First-principles data

* CsHgBrI2 in P21/m, monoclinic: DFT-LDA calculated min. direct gap 2.116 eV
* CaMgP2TeSe5 in P1, triclinic: DFT-LDA calculated band gap 1.71 eV
* Mg2RhNiSb2 in C2/c: DFT (r2SCAN) a 8.545 Å, b 12.41 Å, lattice parameter c 6.001 Å
* Bi4SeTe5 (0 1 0) in C2/m, monoclinic, t_film = 6.5 Å: HSE12 conduction band minimum below the vacuum level 4.11 eV
* Hf3S4Te2 in P3m1, trigonal, niobium on the hafnium site (site 2 of 3), 1-in-12 replacement: rVV10 substitution energy 2.25 eV
* W4ZrTiMo2S16 in Amm2: r²SCAN+rVV10 mean Zr–neighbor distance (6 nearest neighbors) 2.511 Å
* MgPd2As (0 0 1) in Pnma, orthorhombic, t_film = 14.0 Å: DFT (PBEsol) E_surf 1.09 J/m²
* Ba6PtS5 in C2/m, monoclinic, neutral vacant barium site (site 2 of 2), supercell of 36 atoms: DFT (r2SCAN) mean outward NN displacement Δr around the defect 0.170 Å, maximum host-atom displacement Δr_max 0.284 Å
* NaFeGe2O6 (0 0 1) in C2/c, monoclinic, t_film = 7.9 Å: DFT (r2SCAN) (remark: not the ground state) E_surf 1.24 J/m²
* Na2Ga2O2SSe in Pm, monoclinic, neutral vacant selenium site, supercell of 32 atoms: hybrid DFT (HSE06) calculated largest spacing between adjacent energy levels near the Fermi level 2.971 eV, calculated gap between the highest occupied and lowest unoccupied levels 2.971 eV
* MnFeNi2 in R3m, rhombohedral: MEAM (force field) elastic constant C44 47.86 GPa, Voigt-Reuss-Hill Poisson ratio ν_VRH 0.337, longitudinal sound velocity v_l (polycrystalline) 5.516 km/s, isotropic aggregate V_S 2.735 km/s, θ_D from the mean sound velocity 404.3 K
* YPd2Sn in Fm-3m, (110) surface, 4.7 Å film: r²SCAN+SOC (remark: doubtful) near-Fermi-level density of states (DOS, window half-width ≈ 0.2 eV) 0.539 states/eV per atom
* Ce3AlN in Pm-3m, cubic, lead on the aluminum site, 1-in-7 replacement: PET-OMat-S (machine-learned potential) substitution energy -0.62 eV
* Sc4ZrPd5 (1 1 0) in P4/mmm, tetragonal, t_film = 4.6 Å: hybrid DFT (HSE06) (remark: doubtful: it includes the strain energy of another functional's geometry) E_surf 1.21 J/m²
* AuInSn in P63mc, hexagonal, zinc on the gold site, 1-in-8 replacement: PET-MAD-S 1.6 (machine-learned potential) substitution energy 0.57 eV
* LaTa2N4 in Cmcm, orthorhombic, yttrium on the lanthanum site, 1-in-6 replacement: DFT (PBEsol) near-Fermi-level density of states (DOS, window half-width ≈ 0.4 eV) 0.172 states/eV per atom